First-principles data

Formula & Symmetry & Case & Theory & Result \\
\hline
ScGeO & No. 129 & - & r2SCAN+rVV10 & average volume per atom 15 Å^3/atom \\
La17Bi6GaO36 & No. 1 & - & r2SCANh & average volume per atom 18 Å^3/atom \\
Fe4RhGa2 & No. 166 & - & r2SCAN & maximum on-site magnetic moment 2.76 Bohr magnetons; μ_0M_s 0.00 T; absolute spin polarisation at the Fermi level 0.00 %; energy gain of the FM state over the most stable alternative spin configuration -25 meV per magnetic atom \\
Ca3AlO & Pm-3m & (100) surface & RPBE & E_ads(N) from RPBE -1.55 eV \\
MgAl2GeN4 & I-42m & (110) surface & r2SCAN+rVV10 & surface energy γ 2.4 J/m2 \\
Na2Te2O5 & C2/c & (10-1) surface & r2SCAN & surface energy γ 0.2 J/m2 \\
NbAu2 & No. 191 & - & r2SCAN & magnetic moment 0.0 μ_B/atom \\
Lu3Sb5O12 & No. 217 & - & r2SCAN & average volume per atom 15 Å^3/atom \\